[LAK + Landauer transport] Ti substituting for Al at the Σ5 (310)[001] symmetric tilt grain boundary in θ-CuAl2, 2.2 solute atoms per nm² (remark: the same calculation in r2SCAN missed its lab check on pure metals' clean boundaries; may include another fault beside the boundary; may not be converged): ΔRA relative to the clean boundary = 0.321 fΩ m², area-normalized resistance = 0.845 fΩ m², ⟨R⟩, average electron reflection probability = 43.4 %, specific Landauer conductance (per unit area) = 0.5137 ×10¹⁵ S/m²